| Formula | Symmetry | Theory | E_mix (ref. In3Al2P3Sb2 and Ga3Al2P3Sb2, both R3m) [meV/atom] |
|---|---|---|---|
| In3Ga3Al4P6Sb4 | Cm, no. 8 | r²SCAN | 4.147 |